DFT results

## reaction HCOOH* + F* → HCOO* + HF* on the Mo(111) surface
r2SCAN+rVV10//rev-vdW-DF2 results
remark: not checked against measurements
reaction energy (each species adsorbed separately): 0.40 eV